Calculated properties

According to LDA, Cu2InScSe3S (P1) has a theoretical smallest direct gap of 0.865 eV. At the HSE level, monoclinic Ag2CdSiSSe3 (#8) (+1% (001) biaxial strain) shows a theoretical smallest direct gap of 1.545 eV, an energy relative to the unstrained cell of 0.882 meV/atom and a mean in-plane stress, positive in tension of 0.556 GPa. At the HSE level, tetragonal RbNaZn2P2 (#99) shows a theoretical smallest direct gap of 1.262 eV. At the HISS+SOC level, orthorhombic Na3Li3TePo2 (#44) (+0.75% axial strain in the [001] direction) shows a theoretical smallest direct gap of 2.107 eV. At the HSE level, cubic trilithium nitride (#221) (+3% axial strain in the [001] direction) shows a theoretical smallest direct gap of 2.461 eV. According to GW (G₀W₀@r2SCAN), HfPt2Se5Te (Cm) has a theoretical smallest direct gap of 1.263 eV. At the HSE level, tetragonal Ca3SbIBr2 (#123) shows a theoretical smallest direct gap of 2.240 eV, a hole mass (harmonic mean over directions) of 0.345 m_e, a shear modulus (Hill average) of 19.63 GPa, a Young's modulus (Hill average) of 48.50 GPa, an elastic constant C11 of 68.61 GPa and an elastic constant C12 of 9.35 GPa. At the DD-RSH-CAM level, 2H-CuAlO2 (P63/mmc) (at 4 GPa) shows a theoretical smallest direct gap of 5.040 eV. At the r2SCAN0 level, orthorhombic Cd2Zn2S3Se (#35) shows a theoretical smallest direct gap of 3.190 eV. According to GGA-PBEsol, hexagonal cadmium(II) sulfide (#186) has a theoretical smallest direct gap of 1.030 eV. Experimentally, CdS (sphalerite, F-43m) has a band gap of 2.42 eV (298 K). According to LAK, Cs2PbZnF6 (Fm-3m) (on the lattice of Rb2PbZnF6) has a theoretical smallest direct gap of 5.582 eV. At the PBE0 level, Zn2SiO4 (I-42m) (+1% uniaxial strain along [001], other dimensions held) shows a theoretical smallest direct gap of 5.831 eV. In experiments on unstrained Zn2SiO4 (willemite, R-3), the band gap is 5.4 eV.